Simulation summary

HSE run on m-O2Zr, Rh_Zr, charge -2, spin 1/2, about C1 symmetry, nucleus: O with 2 Zr at 1.98 to 2.00 Å and 1 Rh at 2.19 Å, 2.19 Å from the atom with the most spin (remark: this charge is never the stable one) finished: smallest-magnitude principal value of the ¹⁷O hyperfine tensor = -44.0 MHz, intermediate-magnitude principal value of the ¹⁷O hyperfine tensor = -44.8 MHz, ¹⁷O A-tensor eigenvalue of largest magnitude = -87.7 MHz, core spin-polarisation contribution to A_iso(¹⁷O) = 11.4 MHz
r²SCAN run on amorphous mixed oxide of indium, gallium and zinc in the atomic proportions 2:1:3, In atom (bonded to 5 O; 3.01 Å from the defect) at interstitial H (charge -1; as H on metal; nearest metals In at 1.9 Å, In at 2.0 Å, In at 3.0 Å, Zn at 3.5 Å and Zn at 3.6 Å) (remark: not checked against measurements; a learned potential made the glass; usually not the lowest form at this charge; includes a lasting rearrangement of the glass; without the cell's charged background, about 0.2 eV higher per unit of positive charge; with the core hole its sign may differ) finished: In 1s XPS binding energy shift (initial-state approximation) referenced to the mean of all In sites in the defect-free film = 0.29 eV, initial-state contribution to the In 1s binding energy shift, referenced to the same atom with no defect present = 0.05 eV
HSE06 ΔSCF on r2SCAN geometries run on monoclinic HfO2 (P21/c), Al_Hf-Cu_i complex, charge 0, atom: O with 1 Al at 2.04 Å, 1 Cu at 2.10 Å and 2 Hf at 2.11 to 2.23 Å, 2.0 Å from the defect (remark: such values missed their lab check) finished: O 1s BE shift referenced to the same crystallographic site in the pristine host = -0.05 eV, O 1s XPS chemical shift vs. the mean of all oxygen sites in the defect-free crystal = -0.31 eV
HSE run on α-Al2O3 (R-3c), Mo_Al, spin state with total moment 2 μB for defect charge +1 and 3 μB for defect charge 0 finished: (+/0) thermodynamic transition level above the valence band edge = 3.45 eV, donor ionization energy (+/0) = 4.67 eV
r2SCAN + transition-state theory with a kT/h prefactor run on a regular O atom near the interface of Al2O3 on cation-terminated In0.5Ga0.5As(001), 1.5 Å into the amorphous Al2O3 from interface 2, the lower cation-terminated (001) face of In0.5Ga0.5As against Al2O3, total charge +1, reaction: H in a bond of the channel → H on the interface's O (remark: one path at one site in one model; the bonds that change differ from those named; not checked against measurements) finished: log10 of the ZPE-corrected forward rate constant in s⁻¹ at 125 °C = 2.3, log10 of the ZPE-corrected forward rate constant in s⁻¹ at 400 °C = 6.9
r²SCAN run on amorphous mixed oxide of indium, gallium and zinc in the atomic proportions 1:3:6, Zn atom (neighbours O at 1.95, 2.11 and 2.23 Å; H at 1.73 Å; nearest metal Zn at 2.67 Å; 1.66 Å from the defect) at an O vacancy with one H 2.3 Å away (charge -1; as H on metal; the missing O was bonded to 1 Ga and 3 Zn; the metals nearest to the vacant site are Ga at 1.5 Å, Zn at 1.7 Å, Zn at 1.7 Å, Zn at 2.6 Å and In at 3.4 Å) (remark: not checked against measurements; a learned potential made the glass; metals trap two of the electrons, and in HSE06 such forms are almost never as stable as charge +1; without the cell's charged background, about 0.2 eV higher per unit of positive charge; with the core hole its sign may differ) finished: Zn 1s XPS binding energy shift (initial-state approximation) referenced to the mean of all Zn sites in the defect-free film = 0.85 eV, initial-state contribution to the Zn 1s binding energy shift, referenced to the same atom with no defect present = 0.82 eV
r²SCAN run on non-crystalline In-Zn oxide of metal composition In:Zn = 1:2, O atom (bonded to 2 In and 2 Zn; 3.25 Å from the defect) at an O vacancy (charge 0; the missing O was bonded to 2 In and 2 Zn; nearest metals Zn at 1.5 Å, Zn at 1.6 Å, In at 2.3 Å, In at 2.6 Å and Zn at 2.9 Å) (remark: not checked against measurements; a learned potential made the glass; with the core hole its sign may differ) finished: O 1s XPS binding energy shift (initial-state approximation) referenced to the mean of all O sites in the defect-free film = 0.04 eV, initial-state contribution to the O 1s binding energy shift, referenced to the same atom with no defect present = 0.08 eV
DD-r2SCAN run on wurtzite GaN, Fe_Ga-N_i complex, spin state with total moment 4 μB for defect charge +2 and 3 μB for defect charge +1 (remark: may be a broken-symmetry spin state; such barriers missed their lab check, and real ones can be far lower) finished: ΔEb for e⁻ capture (Marcus), initial charge state +2 = 1.28 eV, classical hole-capture energy barrier from the crossing of the configuration-coordinate curves, initial charge +1 = 0.07 eV, activation barrier for capture of a hole at charge +1, Marcus model = 0.09 eV
ωB97M-V/SMD//B3LYP-D4 run on third transition state for cleavage of the Si–O bond in the SiO2 cluster model Si(OSiH3)(OH)2-OH by H2PO4⁻ in aqueous solution, 3 further explicit waters, etchant at 1 mol/L, associative path; at this point: Si-O breaks finished: Si(central)–O(leaving) Wiberg index = 0.23, IAO net charge q(Si) of the central atom = 1.90 e, leaving-oxygen IAO charge = -0.76 e
RPBE + harmonic transition-state theory on rescaled rev-vdW-DF2 geometries and vibrations run on inward diffusion of B at the Ru(10-11) surface, 1.5 B atoms/nm², from its most stable site up to 2.15 Å deep to that 2.15 to 4.3 Å deep (remark: not checked against measurements; a host atom moved far off its site) finished: rate constant at 200 °C expressed as log₁₀(k/s⁻¹) = -10.6, rate constant at 300 °C expressed as log₁₀(k/s⁻¹) = -6.5, rate constant at 400 °C expressed as log₁₀(k/s⁻¹) = -3.7
DD-PBE0 on HSE06 geometries run on zincblende InP (F-43m), V_In-H_i complex, charge -1, spin 1/2, about Cs symmetry, nucleus: In with 4 P at 2.55 to 2.57 Å, 2.56 Å from the atom with the most spin (remark: the isotropic part lacks core polarization) finished: isotropic part of the ¹¹⁵In hyperfine interaction = -91.3 MHz, ¹¹⁵In anisotropic HF coupling A_aniso (A∥ = A_iso + 2A_aniso) = -1.52 MHz
harmonic transition-state theory on r2SCAN+rVV10//rev-vdW-DF2 run on the reaction Ta(CH3O)2(NH2)* → Ta(CH3O)(NH2)* + CH3O* on N-terminated ε-TaN(10-11) (remark: the same calculation in rev-vdW-DF2 missed its lab check on barriers) finished: log10 of the forward rate constant in s⁻¹ at 200 °C = 8.0, log10 of the forward rate constant in s⁻¹ at 300 °C = 9.0, log10 of the forward rate constant in s⁻¹ at 400 °C = 9.7, common logarithm of the rate constant of the back reaction in s⁻¹ per site, at 300 °C and unit coverages = 5.0